| Compound | Symmetry | Case | Functional | Remark | Result |
|---|---|---|---|---|---|
| a-InGaZnO4 at a low density of 4.75 g/cm³ | - | O atom (bonded to 3 In and 1 Zn; 2.79 Å from the defect) at interstitial H (charge -1; as H on metal; nearest metals Ga at 1.7 Å, In at 2.0 Å, In at 2.4 Å, In at 3.2 Å and Ga at 3.4 Å) | r2SCAN meta-GGA | such values missed their lab check; a learned potential made the glass; usually not the lowest form at this charge | quadrupole coupling C_Q of ¹⁷O 1.38 MHz; field-gradient asymmetry η 0.20 |
| otherwise clean GaAs(001)-c(4×4)α | - | reaction H* + H* → H2(g) (recombinative desorption) at the two atoms of one dimer (Ga-H and As-H), middle dimer in its block, cell area 1.28 nm² | HSE06-D3(BJ)//r2SCAN+rVV10 | r2SCAN+rVV10 missed its lab check on barriers; the surface rearranged as it relaxed | activation barrier 1.38 eV; reverse barrier (from the adsorbed products) 1.35 eV |
| Ti6Si2B | P-62m | r2SCAN-relaxed structure | LAK | - | product ρλ of resistivity and mean free path (constant mean free path, along a) 44.7 ×10⁻¹⁶ Ω m²; product ρλ of resistivity and mean free path (constant mean free path, along c) 7.88 ×10⁻¹⁶ Ω m²; product ρλ of resistivity and mean free path (constant mean free path, from the conductivity's mean over directions) 17.5 ×10⁻¹⁶ Ω m² |
| zinc-blende Si0.5Ge0.5 | - | Au in an interstitial position (Au_{i}), alloy with ordered site occupancies, in the most stable geometry found along its diffusion pathway | DFT (PBEsol) | a rival form or path lies close; not checked against measurements | lowest principal value of the elastic dipole (positive if it expands the crystal) (charge -1, Fermi level at the valence band top) 5.9 eV; middle principal value of the elastic dipole (positive if it expands the crystal) (charge -1, Fermi level at the valence band top) 5.9 eV; highest principal value of the elastic dipole (positive if it expands the crystal) (charge -1, Fermi level at the valence band top) 14.3 eV |
| elementary step PH2* + * → PH* + H* on Ir(111) | - | - | r2SCAN+rVV10//rev-vdW-DF2 | not checked against measurements | reaction energy (each species adsorbed separately) -0.75 eV |
| heavily germanium-doped ZnO (P63mc, 6.25% of the zinc replaced, 2.6×10²¹ dopant atoms/cm³) | - | periodic charge-neutral doping, pristine r2SCAN lattice constants, SOC not included | r2SCAN meta-GGA | not checked against measurements | shift of the valence band edge on doping (aligned at the host's cores) 0.144 eV; spectral weight kept by the valence band edge 63 %; share of the valence band edge on Ge 0.0 % |
| (2×1)-reconstructed Si(100) surface with each dimer atom capped by one H | - | Si atom (in C3H9Si; bonded to 3 C, and to Si of the surface) of the adsorbed product of the step Si-H* + SiMe3(NMe2) → Si-SiMe3* + HNMe2, at a coverage of 0.85/nm² | HSE06 ΔSCF on r2SCAN+rVV10 geometries | not checked against measurements; the product may have lower forms | core-level Si 2p3/2 binding-energy shift (relative to Si bonded to N and 3 C in gaseous SiMe3(NMe2)) -1.36 eV |
| an isolated pair of neutral Cr and Y atoms | - | lowest electronic state found, relative to the separate atoms | scalar-relativistic LDA | not checked against measurements | interaction energy (0.25 Å apart) 9670.6 eV; interaction energy (0.3 Å apart) 6411.2 eV; interaction energy (0.35 Å apart) 4303.4 eV; interaction energy (0.4 Å apart) 2960.7 eV; interaction energy (0.45 Å apart) 2119.0 eV; interaction energy (0.5 Å apart) 1555.6 eV |